Computed values

* tetragonal La$_2$Ag$_3$CuSn$_4$ in P-4m2, no. 115, neutral antisite Sn on the Ag sublattice (4-fold site), pure-element reservoirs, 30-atom supercell: HSE (remark: doubtful: it includes the strain energy of another functional's geometry) defect formation energy 0.7 eV
* T′-La2CuO4 in I4/mmm, Te substituting for Cu, 1 in 5: GGA-PBEsol substitution energy 0.0 eV
* tetragonal SnGeSi$_4$ in I-4m2, no. 119, Sb substituting for Sn, site fraction 1/5: r²SCAN computed widest gap near the Fermi level 0.532 eV, computed gap between filled and empty levels 0.000 eV
* Ag2AlTe4Zn in I-4, Sn replacing Al, 1 in 4: WC (remark: doubtful: it includes the strain energy of another functional's geometry) substitution energy 0.3 eV
* FeSi, (110) slab, ≈14 Å thick, Fe → Mn substitution at the outermost Fe sites: r²SCAN net moment 0.4 μB/atom
* PbFCl-type NdSF, (001) surface plane, 20.4 Å thin film: r²SCAN surface energy 0.6 J/m2
* Pd6NiIn5 in Immm, (001) surface, 19.4 Å film: DFT-LDA (remark: doubtful: it includes the strain energy of another functional's geometry) surface energy 1.1 J/m2
* orthorhombic Fr$_3$RbCu$_3$Ag in Fmmm, no. 69: BEEF-vdW (remark: doubtful: it includes the strain energy of another functional's geometry) energy of mixing from Fr3RbAg4 and Fr3RbCu4 in the Pmmm structure 1.320 meV/atom
* monoclinic Hf$_4$Ti$_4$Ni$_3$Pd in Pm, no. 6: HSE density of states within about 0.4 eV of the Fermi level 0.511 states/eV per atom
* tetragonal Pd$_3$Ni in I4/mmm, no. 139, (100) surface plane, 3.8 Å thin film: HSE03 (remark: doubtful: it includes the strain energy of another functional's geometry) surface energy 1.3 J/m2
* hexagonal Ti$_2$Al in P-62m, no. 189, neutral vacancy on the Al sublattice, 36 atoms/cell: r²SCAN density of states within about 0.4 eV of the Fermi level 0.853 states/eV per atom
* monoclinic Fe$_3$Ni$_8$ in C2/m, no. 12, (001) surface plane, 8.6 Å thin film: r²SCAN surface energy 2.7 J/m2
* CaBi in P63/mmc, (10-10) surface, 12.6 Å film: r²SCAN (remark: doubtful) work function 2.9 eV
* hexagonal CaMg$_6$Zn$_6$ in P6/mmm, no. 191: TM (remark: doubtful: it includes the strain energy of another functional's geometry) energy of formation -0.1 eV/atom
* hexagonal Al$_2$PAs in P-6m2, no. 187, (11-20) surface plane, 7.3 Å thin film: GGA-PBEsol density of states within about 0.2 eV of the Fermi level 0.247 states/eV per atom
* hexagonal Hf$_6$ZnSn$_2$ in P-62m, no. 189, (10-10) surface plane, 6.6 Å thin film: HISS density of states within about 0.2 eV of the Fermi level 0.943 states/eV per atom
* hexagonal Lu$_3$Au$_5$ in P-62m, no. 189: DFT-LDA density of states within about 0.4 eV of the Fermi level 0.517 states/eV per atom
* hexagonal TaCrB$_4$ in P6/mmm, no. 191, (11-20) surface plane, 9.2 Å thin film: GGA-PBEsol net moment 0.0 μB/atom
* wurtz-stannite Cu$_2$HgSiS$_4$, C substituting for S (site 3 of 3), x_C = 12.5%: r2SCAN+SOC computed gap between filled and empty levels 0.218 eV
* orthorhombic Nb$_5$Ge$_3$ in Fmmm, no. 69: HSE density of states within about 0.4 eV of the Fermi level 0.338 states/eV per atom
* tetragonal YTi$_2$Co$_2$ in I4/mmm, no. 139, (100) surface plane, 8.2 Å thin film: BEEF-vdW density of states within about 0.2 eV of the Fermi level 1.241 states/eV per atom
* cubic CaTiF$_6$ in Fm-3m, no. 225, (110) surface plane, 11.6 Å thin film: HSE12s (remark: doubtful: it includes the strain energy of another functional's geometry) surface energy 0.6 J/m2
* cubic Rh$_3$Sn in Pm-3m, no. 221, (111) surface plane, 9.0 Å thin film: GGA-PBEsol surface energy 1.6 J/m2
* hexagonal AmCl$_3$ in P6$_3$/m, no. 176, (0001) surface plane, 4.1 Å thin film: LDA+U electron affinity 5.8 eV